Computed values

When Ti6CN2 (101) (space group P42/mnm) is calculated with r²SCAN, the surface energy per unit area is 2.7 J m⁻².
We ran r2SCAN+rVV10 on YCuIn2 (space group I4/mmm) and found that its elongation ratio of the Wulff shape is 1, its flatness of the equilibrium crystal habit is 1.11, its fractional area of the dominant set of symmetry-equivalent faces on the Wulff polyhedron is 31 %, its area-averaged γ of the equilibrium crystal shape (ECS) is 1.269 J m⁻², its E_f of a 5 nm nanoparticle is -0.251 eV per atom and its sphericity of the Wulff shape is 0.96.
We ran r²SCAN on the (0001) surface of CoRu3 (space group P-6m2) and found that its E_ads of H2O (r2SCAN) is -0.53 eV, its E_ads of NH3 (r2SCAN) is -1.01 eV and its ΔE_ad(H2O) − ΔE_ad(NH3) from DFT with r²SCAN is 0.473 eV.
We ran HSE on Zn(NH3)CO3 (space group Pna21) and found that its calculated smallest direct band-gap energy E_g,dir is 5.80 eV.
When HfVO4 (space group P2/c) is calculated with HSEsol, the calculated energy gap is 2.6 eV.
We ran r²SCAN on Nb3SnC (130) (space group Cmcm) and found that its work function Φ is 4.2 eV.
When SrLaMgRuO6 (space group Pc) is calculated with r²SCAN, the modulus of rigidity is 79 GPa and the Young modulus is 201 GPa.
When La3PtGe3 (space group Imm2) is calculated with r²SCAN, the mass density is 7.70 g/cm^3, the energy relative to competing phases is 42 meV per atom, the E_coh per atom is 5.18 eV per atom and the density of states at the Fermi level is 0.59 per eV per atom.
We ran r²SCAN on a neutral O vacancy in YRuO3 (space group Pnma) and found that its change in total supercell magnetisation on introducing a vacancy is 0.00 Bohr magnetons.
We ran a hydrogen-like model (on r2SCAN's band mass) on copper at an interstitial site in zinc silicate (Zn2SiO4) (space group Pbca) (remark: a hydrogen-like estimate) and found that its E_C − E_D is 0.08 eV.
When chlorine at an interstitial site in Ag3InGa2Se6 (space group I-4) is calculated with the study of a defect in DD-RSH-CAM (with r2SCAN+rVV10's lattice and size correction), the DD-RSH-CAM donor ionization energy is 0.72 eV, the E_A − E_VBM of the defect (DD-RSH-CAM) is 1.05 eV and the deepest defect level from the nearest band edge (DD-RSH-CAM) is 0.72 eV.
We ran the RPA on the rivals' mixture (on r2SCAN's orbitals) on Mg2ZnSe2S (space group Cmc21) and found that its energy above the mixture of competing phases (RPA) is 41 meV per atom.
We ran r²SCAN on copper at an interstitial site in cobalt monoboride (CoB) (space group Pnma) (remark: with one B atom pushed out of its site, with the framework broken) and found that its E_b of one added Cu atom is -5.28 eV.
We ran an optimally tuned hybrid (PBE-based) on Sc2TiO5 (space group Cmc21) and found that its calculated E_g^dir − E_g (optimally tuned hybrid) is 0.04 eV, its SR exact-exchange weight from optimal tuning is 24.5 % and its spread of the WF selected for tuning is 1.08 Å².
When beryllium diphosphide (BeP2) (space group C2/c) is calculated with DD-RSH-CAM, the calculated energy gap is 1.6 eV.
When interstitial O in Zr8C3N2 (space group C2/m) is calculated with r²SCAN, the E_b of one added O atom is 6.03 eV, the ΔV on adding one O atom is -3.8 Å³ and the change in total magnetization of the cell upon insertion of one O atom is 0.00 Bohr magnetons.
Measurements on the (110) surface of InAs (F-43m) find an ionisation energy of 5.37 eV (single crystal, (110) face, 1x1 surface) and an electron affinity of 4.9 eV (single crystal, (110) face, photoelectric threshold minus gap). When zincblende indium arsenide (110) (space group F-43m) is calculated with HSE06, as a correction to r2SCAN+rVV10, the HSE06 depth of the valence band maximum below the vacuum level is 5.17 eV and the E_vac − E_CBM (HSE06, most stable face) is 4.57 eV.
We ran G₀W₀@r2SCAN (with r2SCAN's spin-orbit coupling added) on Ge4SiS6 (space group Cc) and found that its calculated smallest direct gap from G0W0 with spin-orbit coupling is 2.54 eV and its calculated difference between the direct and fundamental band gaps (G0W0+SOC) is 0.12 eV.
When BiSbTe (space group P3m1) is calculated with r2SCAN+rVV10, the net magnetization is 0.0 μB/atom.
We ran r2SCAN+rVV10 on cubic dicalcium stannide and found that its net magnetization is 0.0 μB/atom.
We ran r²SCAN on Ca3Au4Ga4 (space group Immm) and found that its E_f is -0.7 eV per atom.
We ran r²SCAN on La3Mg2Ag3In (space group Amm2) and found that its net magnetization is 0.0 μB/atom.
We ran r2SCAN+rVV10 on Ta8Ru (space group I4/mmm) and found that its E_f is -0.1 eV per atom.
When Cd3ZnTe4 (space group I-42m) is calculated with r²SCAN, the mass density is 5.67 g/cm^3, the energy relative to competing phases is 4 meV per atom and the E_coh per atom is 2.28 eV per atom.
We ran the study of a defect in DD-RSH-CAM (in r2SCAN's lattice) on interstitial Ag in BaIn2O4 (space group P21/c) and found that its DD-RSH-CAM donor ionization energy is 0.19 eV, its E_A − E_VBM of the defect (DD-RSH-CAM) is 3.73 eV and its deepest defect level from the nearest band edge (DD-RSH-CAM) is 1.20 eV.
We ran r2SCAN+rVV10 on Li4Sr3Si2N6 (space group C2/m) and found that its E_f is -1.1 eV per atom.
When Rb3(CO3)2 (space group Pnnm) is calculated with r²SCAN, the cell volume per atom is 19 Å^3/atom.
We ran r²SCAN on Ti5NbC3 (space group C2/m) (no spin) and found that its mass density is 5.09 g/cm^3, its E_coh per atom is 6.56 eV per atom and its density of states at the Fermi level is 0.517 per eV per atom.
When Ba2HfS4 (space group I4/mmm) is calculated with DD-r2SCANH with spin-orbit coupling, the bandgap difference (lowest direct − fundamental, DD-r2SCANH) is 0.07 eV.
When Ca2Ga3Si (space group Pmm2) is calculated with r2SCAN+rVV10, the calculated energy gap is 0.0 eV.
We ran the study of adsorption in HSE06 (starting from r2SCAN+rVV10's structures) on the (110) facet of copper(I) dicyanamide (CuC2N3) (space group Cmcm) and found that its DFT-HSE06 adsorption energy of atomic hydrogen is 0.66 eV.
When AgSn2Sb3 (13-3) (space group Cc) is calculated with r2SCAN+rVV10, the surface energy per unit area is 0.6 J m⁻².